Simulation summary

| Crystal | Symmetry | System | Theory | Density of states within about 0.4 eV of the Fermi energy [states/eV per atom] |
|---|---|---|---|---|
| PtNb2S4Se2 | C2/m | neutral platinum-on-sulfur antisite defect (next to 3 Nb), 27-atom cell | r2SCAN | 0.160 |